formula; space group; theory; V/N [Å³/atom]
Sn2IrCoZr2Li2; P-4m2, tetragonal; r2SCAN; 16
RbCs4Br5; I4/mmm, tetragonal; r2SCAN+rVV10; 46
Rh4MnTi3; P4/mmm, tetragonal; r2SCAN; 15
CmTiO4; P2/c, monoclinic; r2SCAN; 12